At the GGA-PBEsol level, COTi2 (R-3m) (biaxially strained by +2% in the (11-20) plane, cell otherwise fixed) shows a mean distance to the nearest neighbour of 2.130 Å, a shortest distance from C to its first shell of neighbours of 2.097 Å and a longest distance from C to its first shell of neighbours of 2.108 Å.

At the GGA-PBE level, a 2D form of MoO6Te shows a mean distance to the nearest neighbour of 1.832 Å, a height between the outermost atoms of 6.563 Å, a lattice constant a of 3.750 Å, a lattice constant b of 3.840 Å and a mean distance from the Te site to its 5 nearest neighbours of 1.952 Å.

According to GGA-PBEsol, Ni3Ru2Si8Ta2 (R3m) (biaxially strained by +1.5% in the (0001) plane, cell otherwise fixed) has a mean distance to the nearest neighbour of 2.416 Å, a shortest distance from Si to its first shell of neighbours of 2.359 Å and a longest distance from Si to its first shell of neighbours of 2.984 Å.

According to GGA-PBEsol, MnRb2Te2 (Ibam) ([001]–[100] shear strain: +4.5%) has a mean distance to the nearest neighbour of 3.074 Å, a shortest distance from Mn to its first shell of neighbours of 2.711 Å and a longest distance from Mn to its first shell of neighbours of 2.729 Å.

According to GGA-PBE, MnP-type zirconium monotelluride (Pnma) (+1% strain along [100], no Poisson relaxation) has a mean distance to the nearest neighbour of 2.891 Å, a shortest distance from Zr to its first shell of neighbours of 2.891 Å and a longest distance from Zr to its first shell of neighbours of 3.255 Å.

According to GGA-PBEsol, zinc-blende ZnSe (F-43m) (on the lattice of MnSe) has a mean distance to the nearest neighbour of 2.519 Å and a mean distance from the Zn site to its 4 nearest neighbours of 2.519 Å.

According to GGA-PBEsol, AlInN3Sc (P3m1) (in the unit cell of InGaAlN3) has a mean distance to the nearest neighbour of 1.955 Å and a mean distance from the Sc site to its 4 nearest neighbours of 2.019 Å.

According to GGA-PBEsol, ReCoGe2 (P21) (on the lattice of ReCoSi2) has a mean distance to the nearest neighbour of 2.341 Å and a mean distance from the Ge site to its first shell of neighbours of 2.369 Å.

At the LDA level, YAg4In (F-43m) (on the lattice of YCu4In) shows a mean distance to the nearest neighbour of 2.634 Å and a mean distance from the Ag site to its 6 nearest neighbours of 2.493 Å.

At the rev-vdW-DF2 level, Sb4Se3Te3 (C2/m) ([010]–[100] shear strain: +4.5%) shows a mean distance to the nearest neighbour of 2.907 Å, a shortest distance from Sb to its first shell of neighbours of 2.820 Å and a longest distance from Sb to its first shell of neighbours of 3.162 Å.

At the GGA-PBE level, ScAlN2 (P3m1) (on the lattice of InAlN2) shows a mean distance to the nearest neighbour of 2.006 Å and a mean distance from the Sc site to its 4 nearest neighbours of 2.105 Å.

According to rev-vdW-DF2, carborundum (SiC) (P-6m2) (biaxially strained by +3.6% in the (0001) plane, cell otherwise fixed) has a mean distance to the nearest neighbour of 1.853 Å, a shortest distance from C to its first shell of neighbours of 1.853 Å and a longest distance from C to its first shell of neighbours of 1.853 Å.

According to GGA-PBE, Ca2PtZn (Amm2) (+1.6% strain along [010], no Poisson relaxation) has a mean distance to the nearest neighbour of 2.828 Å, a shortest distance from Zn to its first shell of neighbours of 2.570 Å and a longest distance from Zn to its first shell of neighbours of 2.570 Å.

According to GGA-PBE, CuZn2ScSe4 (I-42m) (-3% biaxial strain in the (001) plane, other dimensions held) has a mean distance to the nearest neighbour of 2.427 Å, a shortest distance from Zn to its first shell of neighbours of 2.436 Å and a longest distance from Zn to its first shell of neighbours of 2.436 Å.

According to rev-vdW-DF2, YGe2SbTe5 (P3m1) (on the lattice of ScGe2SbTe5) has a mean distance to the nearest neighbour of 2.952 Å and a mean distance from the Y site to its 6 nearest neighbours of 3.047 Å.

At the GGA-PBE level, CaO4Rh2 (Fd-3m) (+4.5% strain along [111], no Poisson relaxation) shows a mean distance to the nearest neighbour of 2.133 Å, a shortest distance from Rh to its first shell of neighbours of 2.103 Å and a longest distance from Rh to its first shell of neighbours of 2.125 Å.